First-principles data

When In4SbAs3 [Pmn21] is calculated with HSE06, the net moment is 0.00 μB per atom.

When NbGaSi [Fdd2, No. 43] is calculated with r²SCAN+rVV10, the net moment is 0.00 μB per atom.

When CsPt2Ge [P63/mmc, No. 194] is calculated with r2SCAN, the net moment is 0.00 μB per atom.

We ran r²SCAN+rVV10 on BaRh2Sb2 [I4/mmm, No. 139] and found that its net moment is 0.00 μB per atom.

When V2Mo4N7 [P63mc, No. 186] is calculated with r2SCAN, the net moment is 0.00 μB per atom.

We ran r2SCAN on CaPt6Hg3B2 [P6/mmm, No. 191] and found that its net moment is 0.00 μB per atom.

We ran r²SCAN+rVV10 on Ag2GeSeS2 [Cmc21, No. 36] and found that its net moment is 0.00 μB per atom.

In the lab, LiFe5O8 (P4332) shows a saturation moment per atom of 0.34 μB (absolute saturation, 0 K). When LiFe5O8 [P4332, No. 212] is calculated with r²SCAN+U, the net moment is 0.36 μB per atom.

We ran r2SCAN on SmBO3 [C2/c, No. 15] (remark: 4f moments left out) and found that its net moment is 0.00 μB per atom.

When Sc4AlN2Cl [P63/mmc, No. 194] is calculated with r2SCAN, the net moment is 0.00 μB per atom.

We ran r²SCAN+rVV10 on KSr3Cu3Si5 [P3m1] (remark: the magnetic order is undecided) and found that its net moment is 0.06 μB per atom.

We ran r²SCAN+U on Sr2Ca3V3O13 [P63/m, No. 176] and found that its net moment is 0.00 μB per atom.

When ScHfRe3Al [P-3m1, No. 164] is calculated with r2SCAN, the net moment is 0.00 μB per atom.

We ran r2SCAN on Sc37Si30S7 [Cmmm, No. 65] and found that its net moment is 0.00 μB per atom.

When Sr20TiO21 [P-3, No. 147] is calculated with r2SCAN, the net moment is 0.00 μB per atom.

When GdBi3O6 [Ia-3, No. 206] is calculated with r2SCAN (remark: the magnetic order is undecided), the net moment is 0.70 μB per atom.

When Sr6Mn2TiGe3O18 [P-3m1, No. 164] is calculated with r2SCAN, the net moment is 0.00 μB per atom.

We ran r2SCAN on LuGe2O5F [Pnma, No. 62] and found that its net moment is 0.00 μB per atom.

We ran r²SCAN+rVV10 on RbSc3O5 [C2/m] and found that its net moment is 0.00 μB per atom.

We ran r2SCAN on Co2O3 [Fddd, No. 70] and found that its net moment is 0.00 μB per atom.

We ran r²SCAN+rVV10 on Cs5Pd7Sc5Te19 [P3m1, No. 156] and found that its net moment is 0.00 μB per atom.

When ScNi4Si [Cccm, No. 66] is calculated with r2SCAN, the net moment is 0.00 μB per atom.

When ScMg2Rh3 [P-3m1] is calculated with r2SCAN, the net moment is 0.00 μB per atom.

We ran r2SCAN on Al2TaV3O13 [C2/m, No. 12] and found that its net moment is 0.00 μB per atom.

When Pt4Zn11Al [I4/mmm, No. 139] is calculated with PBEsol, the net moment is 0.00 μB per atom.

We ran r²SCAN+rVV10 on Ba11Ca7B12N24 [C2/m, No. 12] and found that its net moment is 0.00 μB per atom.

When NaAlSe2 [Cc] is calculated with r2SCAN, the net moment is 0.00 μB per atom.

We ran PBEsol on Zr4N5H [Cm, No. 8] and found that its net moment is 0.00 μB per atom.

When KBa31Ti7PN32 [P1, No. 1] is calculated with r²SCANh, the net moment is 0.00 μB per atom.

We ran r2SCAN on Ba2ScInSnO3 [P4/nmm, No. 129] and found that its net moment is 0.00 μB per atom.

When Co2GeSi [P21] is calculated with r2SCAN, the net moment is 0.00 μB per atom.

When Ta2Ru8Ga7Ge [Amm2, No. 38] is calculated with r2SCAN, the net moment is 0.00 μB per atom.